Task: estimate the DFT-HSE06 result for the hydrogen–nitrogen complex (H$_\text{i}$–N$_\text{O}$) in cubic yttrium oxide (most stable configuration of each charge state) (remark: the pair may not be bound; the supercell may bias an open shell's anisotropy; not checked against measurements).
Answer: ΔE$_{form}$ at ε$_{vol}$ = -1.5% (hydrostatic), q = +3, E$_F$ at VBM 140 meV, ΔE$_{form}$ at ε$_{vol}$ = +1.5% (hydrostatic), q = +3, E$_F$ at VBM -145 meV, formation energy shift for q = +3 at E$_F$ = E$_V$ under -2% in-plane biaxial strain on (001), energetically preferred orientation 71 meV, formation energy shift for q = +3 at E$_F$ = E$_V$ under +2% in-plane biaxial strain on (001), energetically preferred orientation -223 meV, E$_{form}$(ε = -1%) − E$_{form}$(ε = 0), uniaxial σ ∥ [110], q = +3, E$_F$ = E$_V$, lowest-energy orientation -10 meV and E$_{form}$(ε = +1%) − E$_{form}$(ε = 0), uniaxial σ ∥ [110], q = +3, E$_F$ = E$_V$, lowest-energy orientation -71 meV

Task: estimate the DFT-PBEsol result for antimony at a substitutional site (Sb$_\text{Pt}$) in fcc platinum (remark: this method missed its lab check).
Answer: change in defect formation energy at -1.5% volumetric strain under hydrostatic deformation 125 meV, change in defect formation energy at +1.5% volumetric strain under hydrostatic deformation -123 meV, ΔE$_f$ at -2% biaxial strain in the (111) plane 133 meV, ΔE$_f$ at +2% biaxial strain in the (111) plane -122 meV, formation energy change ΔE$_{form}$ (uniaxial stress ∥ [100], -1% strain) 12 meV and formation energy change ΔE$_{form}$ (uniaxial stress ∥ [100], +1% strain) -16 meV

Q: What does DFT-PBEsol give for cadmium at a substitutional site (Cd$_\text{Ag}$) in silver (space group Fm$\bar{3}$m) (remark: this method missed its lab check)?
A: The change in defect formation energy at -1.5% volumetric strain under hydrostatic deformation is 31 meV, the change in defect formation energy at +1.5% volumetric strain under hydrostatic deformation is -29 meV, the ΔE$_f$ at -2% biaxial strain in the (111) plane is 37 meV, the ΔE$_f$ at +2% biaxial strain in the (111) plane is -48 meV, the formation energy change ΔE$_{form}$ (uniaxial stress ∥ [100], -1% strain) is 3 meV and the formation energy change ΔE$_{form}$ (uniaxial stress ∥ [100], +1% strain) is -4 meV.

Q: What does DFT-HSE06 give for the vacancy–phosphorus complex (V$_\text{C}$–P$_\text{C}$) in 4H-silicon carbide (most stable configuration of each charge state) (remark: not checked against measurements)?
A: The ΔE$_{form}$ at ε$_{vol}$ = -1.5% (hydrostatic), q = -1, E$_F$ at VBM is 220 meV, the ΔE$_{form}$ at ε$_{vol}$ = +1.5% (hydrostatic), q = -1, E$_F$ at VBM is -224 meV, the formation enthalpy change of the defect in charge state -1 with -2% equibiaxial strain in the (001) plane, Fermi energy at the valence-band edge is 186 meV, the formation enthalpy change of the defect in charge state -1 with +2% equibiaxial strain in the (001) plane, Fermi energy at the valence-band edge is -460 meV, the E$_{form}$(ε = -1%) − E$_{form}$(ε = 0), uniaxial σ ∥ [100], q = -1, E$_F$ = E$_V$, lowest-energy orientation is -85 meV and the E$_{form}$(ε = +1%) − E$_{form}$(ε = 0), uniaxial σ ∥ [100], q = -1, E$_F$ = E$_V$, lowest-energy orientation is -230 meV.

Q: What does DFT-PBEsol give for a molybdenum substitutional on titanium (Mo$_\text{Ti}$) in δ-titanium nitride (remark: not checked against measurements)?
A: The change in defect formation energy at -1.5% volumetric strain under hydrostatic deformation is 30 meV, the change in defect formation energy at +1.5% volumetric strain under hydrostatic deformation is -27 meV, the ΔE$_f$ at -2% biaxial strain in the (001) plane is 80 meV, the ΔE$_f$ at +2% biaxial strain in the (001) plane is -48 meV, the formation energy change ΔE$_{form}$ (uniaxial stress ∥ [100], -1% strain) is 14 meV and the formation energy change ΔE$_{form}$ (uniaxial stress ∥ [100], +1% strain) is -10 meV.

Task: estimate the DFT-HSE06 result for Co on Ge's site in rutile GeO2 (space group P42/mnm) (in its lowest form at each charge) (remark: the supercell may bias an open shell's anisotropy; not checked against measurements).
Answer: formation energy relative to the unstrained crystal at -1.5% hydrostatic volume strain, defect charge 0 -53 meV, formation energy relative to the unstrained crystal at +1.5% hydrostatic volume strain, defect charge 0 50 meV, ΔE$_{form}$ (-2% biaxial strain, (001) plane, q = 0) -128 meV, ΔE$_{form}$ (+2% biaxial strain, (001) plane, q = 0) 116 meV, strain-induced shift in formation energy for charge state q = 0, uniaxial stress along [100], ε = -1% -17 meV and strain-induced shift in formation energy for charge state q = 0, uniaxial stress along [100], ε = +1% 16 meV

Task: estimate the DFT-HSE06 result for platinum at a substitutional site (Pt$_\text{Si}$) in diamond cubic silicon (space group Fd$\bar{3}$m) (most stable configuration of each charge state).
Answer: ΔE$_{form}$ at ε$_{vol}$ = -1.5% (hydrostatic), q = +1, E$_F$ at VBM -12 meV, ΔE$_{form}$ at ε$_{vol}$ = +1.5% (hydrostatic), q = +1, E$_F$ at VBM 11 meV, formation energy shift for q = +1 at E$_F$ = E$_V$ under -2% in-plane biaxial strain on (001), energetically preferred orientation -101 meV, formation energy shift for q = +1 at E$_F$ = E$_V$ under +2% in-plane biaxial strain on (001), energetically preferred orientation 88 meV, E$_{form}$(ε = -1%) − E$_{form}$(ε = 0), uniaxial σ ∥ [110], q = +1, E$_F$ = E$_V$, lowest-energy orientation 40 meV and E$_{form}$(ε = +1%) − E$_{form}$(ε = 0), uniaxial σ ∥ [110], q = +1, E$_F$ = E$_V$, lowest-energy orientation -22 meV

Q: What does DFT-HSE06 give for a titanium substitutional on gallium (Ti$_\text{Ga}$) in CuAu-type In$_{0.5}$Ga$_{0.5}$As (atomically ordered alloy, global-minimum geometry for each charge state q) (remark: not checked against measurements)?
A: The ΔE$_{form}$ at ε$_{vol}$ = -1.5% (hydrostatic), q = +1, E$_F$ at VBM is 26 meV, the ΔE$_{form}$ at ε$_{vol}$ = +1.5% (hydrostatic), q = +1, E$_F$ at VBM is -25 meV, the formation enthalpy change of the defect in charge state +1 with -2% equibiaxial strain in the (001) plane, Fermi energy at the valence-band edge is 133 meV, the formation enthalpy change of the defect in charge state +1 with +2% equibiaxial strain in the (001) plane, Fermi energy at the valence-band edge is -100 meV, the change in defect formation energy at -1% strain under uniaxial stress along [100] of the tetragonal cell for charge state +1, Fermi level at the VBM is 70 meV and the change in defect formation energy at +1% strain under uniaxial stress along [100] of the tetragonal cell for charge state +1, Fermi level at the VBM is 1 meV.

Task: estimate the DFT-HSE06 result for Mn on Al's site in wurtzite AlN (space group P63mc) (in its lowest form at each charge) (remark: not checked against measurements).
Answer: ΔE$_{form}$ at ε$_{vol}$ = -1.5% (hydrostatic), q = +1, E$_F$ at VBM 15 meV, ΔE$_{form}$ at ε$_{vol}$ = +1.5% (hydrostatic), q = +1, E$_F$ at VBM -15 meV, formation enthalpy change of the defect in charge state +1 with -2% equibiaxial strain in the (001) plane, Fermi energy at the valence-band edge -60 meV, formation enthalpy change of the defect in charge state +1 with +2% equibiaxial strain in the (001) plane, Fermi energy at the valence-band edge 48 meV, E$_{form}$(ε = -1%) − E$_{form}$(ε = 0), uniaxial σ ∥ [100], q = +1, E$_F$ = E$_V$, lowest-energy orientation -52 meV and E$_{form}$(ε = +1%) − E$_{form}$(ε = 0), uniaxial σ ∥ [100], q = +1, E$_F$ = E$_V$, lowest-energy orientation -28 meV

Q: What does DFT-HSE06 give for an arsenic monovacancy (V$_\text{As}$) in zinc-blende aluminum arsenide (most stable configuration of each charge state) (remark: not checked against measurements)?
A: The ΔE$_{form}$ at ε$_{vol}$ = -1.5% (hydrostatic), q = +1, E$_F$ at VBM is -92 meV, the ΔE$_{form}$ at ε$_{vol}$ = +1.5% (hydrostatic), q = +1, E$_F$ at VBM is 74 meV, the formation energy shift for q = +1 at E$_F$ = E$_V$ under -2% in-plane biaxial strain on (001), energetically preferred orientation is -86 meV, the formation energy shift for q = +1 at E$_F$ = E$_V$ under +2% in-plane biaxial strain on (001), energetically preferred orientation is 204 meV and the E$_{form}$(ε = +1%) − E$_{form}$(ε = 0), uniaxial σ ∥ [110], q = +1, E$_F$ = E$_V$, lowest-energy orientation is 48 meV.

Task: estimate the DFT-PBEsol result for beryllium at a substitutional site (Be$_\text{Al}$) in aluminum (space group Fm$\bar{3}$m) (remark: this method missed its lab check).
Answer: change in defect formation energy at -1.5% volumetric strain under hydrostatic deformation -58 meV, change in defect formation energy at +1.5% volumetric strain under hydrostatic deformation 55 meV, ΔE$_f$ at -2% biaxial strain in the (111) plane -93 meV, ΔE$_f$ at +2% biaxial strain in the (111) plane 74 meV, formation energy change ΔE$_{form}$ (uniaxial stress ∥ [100], -1% strain) -11 meV and formation energy change ΔE$_{form}$ (uniaxial stress ∥ [100], +1% strain) 11 meV

Task: estimate the DFT-HSE06 result for the vacancy–fluorine complex (V$_\text{O}$–F$_\text{O}$) in alpha-alumina (space group R$\bar{3}$c) (most stable configuration of each charge state) (remark: the supercell may bias an open shell's anisotropy; not checked against measurements).
Answer: formation energy relative to the unstrained crystal at -1.5% hydrostatic volume strain, defect charge 0 94 meV, formation energy relative to the unstrained crystal at +1.5% hydrostatic volume strain, defect charge 0 -103 meV, ΔE$_{form}$ (-2% biaxial strain, (001) plane, q = 0) -49 meV, ΔE$_{form}$ (+2% biaxial strain, (001) plane, q = 0) -75 meV, formation energy at -1% strain under [100] uniaxial stress relative to the unstrained crystal, charge state 0, energetically most favourable orientation -48 meV and formation energy at +1% strain under [100] uniaxial stress relative to the unstrained crystal, charge state 0, energetically most favourable orientation -33 meV